crystal	case	theory	remark	a_iso(¹¹⁹Sn) [MHz]	anisotropic ¹¹⁹Sn hyperfine coupling constant b (A∥ = a + 2b) [MHz]
low quartz (SiO2)	Ge substituting for Si complexed with Sn substituting for Si, charge -1, spin 1/2, about C1 symmetry, nucleus: Sn with 4 O at 1.97 to 2.08 Å, part of the defect and with the most spin	DD-PBE0 on HSE06 geometries	a lower, rearranged state exists; the isotropic part lacks core polarization	-13269	-195